Calculated properties

- lithia [Fm$\bar{3}$m, no. 225]: r2SCAN meta-GGA density 2.06 g/cm³, energy above competing phases -734 meV/atom, cohesive energy 3.97 eV/atom [expt.: density 2.01 g/cm³ (288 to 293 K), cohesive energy 4.04 eV per atom (cubic, atomization enthalpy at 298 K, thermochemical cycle)]
- Mg7Be15In2Te24 [P1]: r2SCAN meta-GGA density 4.66 g/cm³, energy above competing phases 89 meV/atom, cohesive energy 3.22 eV/atom